Crystal  Symmetry  Case  Method  Remark  Surface energy [J/m2]
demicheleite-(I) (bismuth sulfoiodide)  -  (201) surface plane  r2SCAN+rVV10  -  0.2
Cs2Ba8Pt3Au7  No. 38  (001) surface plane  DFT (PBE)  -  0.0
RaSrNi2Si2  Pcca  (010) surface, no spin  DFT (r2SCAN)  -  0.4
CoAl3O6  No. 146  (11-20) surface plane, non-spin-polarized  DFT (r2SCAN)  may be polar  2.4
LaNiSn  Pnma  (210) surface, no spin  DFT (r2SCAN)  -  1.0
SrBe3O4  No. 190  (10-11) surface plane  r2SCAN+rVV10  -  1.5
La2Ru2Al  No. 71  (001) surface plane  DFT (r2SCAN)  -  0.8
YAuTe  No. 216  (111) surface plane  r2SCAN+rVV10  -  0.6
YAuPb  No. 216  (110) surface plane  r2SCAN+rVV10  -  1.4
SrGaGeH  No. 156  (0001) surface plane  r2SCAN+rVV10  may be polar  0.8
D022 TaGa3  -  (110) surface plane  DFT (r2SCAN)  -  1.3
BaIr3B2  P6/mmm  (10-11) surface  DFT (r2SCAN)  -  1.3